Computed values

crystal	case	functional	remark	result
gaseous triaz	name: the neutral radical of the 1,3-diisopropyltriazenido ligand	ωB97M-V//ωB97X-D3(BJ)	-	adiabatic IP 6.58 eV; adiabatic electron affinity 1.87 eV
gaseous IrF6	name: iridium hexafluoride	ωB97M-V//ωB97X-D3(BJ)	not checked against measurements; far from the other functionals	adiabatic IP 13.52 eV
gaseous Rh(NMe2)	name: (dimethylamido)rhodium	PBE0-D3(BJ)//ωB97X-D3(BJ)	not checked against measurements; a ground state's spin is unsure	adiabatic IP 6.67 eV
gaseous RuO2Cl2	name: dichlorodioxoruthenium	r²SCAN-D4//ωB97X-D3(BJ)	not checked against measurements	adiabatic IP 9.74 eV; VEA 2.76 eV; adiabatic electron affinity 3.33 eV; VDE (anion) 3.40 eV
gaseous CF3CH2CF3	name: 1,1,1,3,3,3-hexafluoropropane	ωB97M-V//ωB97X-D3(BJ)	-	adiabatic IP 12.61 eV
gaseous AlH2(C2H4)	name: (ethylene)dihydridoaluminium	ωB97M-V//ωB97X-D3(BJ)	not checked against measurements	adiabatic IP 6.75 eV
gaseous LaH	name: lanthanum monohydride	PBE0-D3(BJ)//ωB97X-D3(BJ)	not checked against measurements	adiabatic IP 5.56 eV; VEA 0.66 eV; adiabatic electron affinity 0.68 eV; VDE (anion) 0.74 eV
gaseous AlHCl2	name: dichlorohydridoaluminium	r²SCAN-D4//ωB97X-D3(BJ)	-	adiabatic IP 10.87 eV
gaseous Ga(NHMe)	name: (methylamido)gallium	B2GP-PLYP-D3(BJ)//ωB97X-D3(BJ)	not checked against measurements	adiabatic IP 7.85 eV
gaseous AlH(NH2)2	name: diamidohydridoaluminium	CCSD(T)//ωB97X-D3(BJ)	not checked against measurements	adiabatic IP 9.25 eV
gaseous Ni(NH2)	name: amidonickel	PBE0-D3(BJ)//ωB97X-D3(BJ)	not checked against measurements; the double hybrid and the other functionals disagree	adiabatic IP 7.50 eV
gaseous LaCl2I	name: dichloroiodolanthanum	B2GP-PLYP-D3(BJ)//ωB97X-D3(BJ)	not checked against measurements	adiabatic IP 9.08 eV; adiabatic electron affinity 1.64 eV
gaseous Ge2H6	name: digermane	B2GP-PLYP-D3(BJ)//ωB97X-D3(BJ)	not checked against measurements	adiabatic IP 9.23 eV
gaseous SnCl2(NEtMe)	name: dichloro(ethylmethylamido)tin	B2GP-PLYP-D3(BJ)//ωB97X-D3(BJ)	not checked against measurements; the ion is at best metastable	adiabatic IP 7.87 eV
gaseous V(SH)3	name: tris(sulfanyl)vanadium	B2GP-PLYP-D3(BJ)//ωB97X-D3(BJ)	not checked against measurements; spin-contaminated	adiabatic IP 8.07 eV
gaseous CClI2	name: chlorodiiodomethyl radical	r²SCAN-D4//ωB97X-D3(BJ)	-	adiabatic IP 7.60 eV
gaseous CF2ClCF2	-	ωB97M-V//ωB97X-D3(BJ)	not checked against measurements	adiabatic IP 8.85 eV
gaseous tBu-dad	name: 1,4-di-tert-butyl-1,4-diazabutadiene	PBE0-D3(BJ)//ωB97X-D3(BJ)	the ion is at best metastable	adiabatic IP 8.13 eV
gaseous SiI3	name: triiodosilyl radical	r²SCAN-D4//ωB97X-D3(BJ)	-	adiabatic IP 7.31 eV
gaseous RhI	name: rhodium monoiodide	PBE0-D3(BJ)//ωB97X-D3(BJ)	not checked against measurements; includes a large, rough spin-orbit shift; a ground state's spin is unsure	adiabatic IP 8.22 eV
gaseous WO2(NEtMe)2	name: bis(ethylmethylamido)dioxotungsten	B2GP-PLYP-D3(BJ)//ωB97X-D3(BJ)	not checked against measurements	adiabatic IP 7.99 eV; adiabatic electron affinity 0.28 eV; VDE (anion) 1.20 eV
gaseous SiMe(nPr)	name: methyl(propyl)silicon	ωB97M-V//ωB97X-D3(BJ)	not checked against measurements	adiabatic IP 7.48 eV
gaseous BMe(OSiH3)	name: methyl(siloxo)boron	ωB97M-V//ωB97X-D3(BJ)	not checked against measurements	adiabatic IP 5.40 eV
gaseous ZnMeBr	name: bromo(methyl)zinc	CCSD(T)//ωB97X-D3(BJ)	not checked against measurements	adiabatic IP 10.14 eV; adiabatic electron affinity 0.22 eV; VDE (anion) 1.33 eV